Calculated properties

PBEsol+D3(BJ) predicts that orthorhombic ordered Ga0.2Al0.8P0.8As0.2 in Imm2, orthorhombic has a hole effective mass (harmonic mean over directions) of 0.377 mₑ.
GLLB-SC predicts that monoclinic hafnium diselenide in C2/m, monoclinic has a hole effective mass (harmonic mean over directions) of 0.311 mₑ.
r2SCAN+rVV10 gives Hf2ZrS4Se2 in Cm a hole effective mass (harmonic mean over directions) of 0.340 mₑ.
r2SCAN+D3(BJ)-ATM gives a sheet of Ca2HgBr6 in C2/m (2 layers) a hole effective mass (harmonic mean over directions) of 0.947 mₑ.
r2SCAN+D3(BJ)-ATM predicts that rhombohedral SnZrBr6 in R-3, rhombohedral has a hole effective mass (harmonic mean over directions) of 1.232 mₑ.
r2SCAN+rVV10 predicts that a two-dimensional structure of trigonal Sn2NiF6 in P-3, trigonal (layer number N = 1) (remark: doubtful) has a hole effective mass (harmonic mean over directions) of 4.704 mₑ.
DFT-LDA predicts that MgZnS2 in Cm has a hole effective mass (harmonic mean over directions) of 0.491 mₑ.
rev-vdW-DF2 predicts that a two-dimensional structure of monoclinic SnGeS3 in P21/c, monoclinic (layer number N = 1) (remark: doubtful: two programs disagree under rev-vdW-DF2) has a hole effective mass (harmonic mean over directions) of 1.252 mₑ.